Simulation summary

With SCAN, we obtain for AlGaO6W (space group P-421m, tetragonal) (remark: doubtful: it includes the strain energy of another functional's geometry) a formation enthalpy of -2.52 eV/atom. Measurements on unstrained Cr2Nb (C15, Fd-3m) find a density of 7.7 g/cm³ (298 K). With GGA-PBEsol, we obtain for cubic Laves phase Cr2Nb (-1.2% biaxial strain in the (001) plane) a density of 8.150 g/cm³, an avg. NN distance rNN of 2.540 angstrom, a shortest bond length from Nb to its first coordination sphere of 2.820 angstrom, a longest Nb bond length in the first coordination shell of 2.965 angstrom and a strain perpendicular to the (001) plane of 1.481 %. Measurements on ZnS (phase not stated) find an electron mass of 0.27 m_e (300 K, zincblende and wurtzite not distinguished). With GGA-PBE, we obtain for 4H-ZnS (space group P63mc) an effective mass of electrons of 0.17 m_e. With GGA-PBEsol, we obtain for Li2MoO4Zr (space group P-6m2, hexagonal) (+3% biaxial strain in the (0001) plane) (remark: doubtful) a mean in-plane stress σ∥ (positive = tensile) of 9.570 GPa. Calculations on BiCr3Fe3Ga (space group Pm, monoclinic) with PET-OMat-S (machine-learned potential) yield a min. optical phonon freq. at Γ (imag. as negative) of 59.65 cm^-1. With GGA-PBEsol, we obtain for CoFeSi4 (space group R-3m, rhombohedral) (+1.2% uniaxial strain along [1-100]) a D(E) averaged from about 0.2 eV below to about 0.2 eV above EF of 0.587 states/eV per atom, an E(ε) − E(0) of 0.659 meV/atom and a stress along the uniaxial loading direction (positive for tension) of 1.651 GPa. With SevenNet-l3i5 (machine-learned potential), we obtain for Ge2NiPd2Si (space group P-4m2, tetragonal) (-2.4% biaxial strain in the (001) plane) an E(ε) − E(0) of 4.780 meV/atom and a mean in-plane stress σ∥ (positive = tensile) of -2.036 GPa. Calculations on GeSi (space group P63mc, hexagonal) with GGA-PBEsol yield a cell length a of 3.920 angstrom, a c of 12.88 angstrom, a density of 3.904 g/cm³, an avg. NN distance rNN of 2.397 angstrom, a shortest bond length from Si to its first coordination sphere of 2.382 angstrom and a longest Si bond length in the first coordination shell of 2.423 angstrom. Calculations on TiPt (space group Pmma) (on the lattice of TiAu) with GGA-PBEsol yield a D(E) averaged from about 0.2 eV below to about 0.2 eV above EF of 1.348 states/eV per atom and a mean magnitude of the group velocity on the Fermi surface of 2.505 10⁵ m/s. With LDA, we obtain for In2STe (space group Fmmm, orthorhombic) (+2% biaxial strain in the (100) plane, other dimensions held) (remark: doubtful: the gap is so narrow that the bands may be crossed or inverted) a calculated direct band gap of 0.055 eV. With PET-OMAD-S (machine-learned potential), we obtain for Cd5Hg3Te8 (space group Pm, monoclinic) (-1.5% biaxial strain in the (010) plane) an E(ε) − E(0) of 2.579 meV/atom and a mean in-plane stress σ∥ (positive = tensile) of -0.791 GPa. Calculations on Li2CdMn3O8 (space group R-3m) with MACE-MPA-0 (machine-learned potential) yield a Voigt–Reuss–Hill shear modulus of 45.88 GPa, a Young's modulus E in the Hill approximation of 118.2 GPa, an elastic modulus C11 of 226.2 GPa, an elastic modulus C12 of 83.35 GPa, an elastic modulus C13 of 35.33 GPa and an elastic modulus C33 of 128.4 GPa.